With r²SCAN, we obtain for Ca₄PdAu [P4/mmm] a ρλ product along the least favorable axis of 26.0 ×10⁻¹⁶ Ω m². Calculations on LiPd2Al4 [R-3m] with r²SCAN yield a ρλ product along the least favorable axis of 10.2 ×10⁻¹⁶ Ω m². With r²SCAN, we obtain for Eu₃UO₆ [R3̄] a ρλ product along the least favorable axis of 148 ×10⁻¹⁶ Ω m² and a current spin polarisation P of 100 %. With r²SCAN, we obtain for Sr₂Ir₃PdSb₄ [P4̄m2] a ρλ product along the least favorable axis of 49.0 ×10⁻¹⁶ Ω m².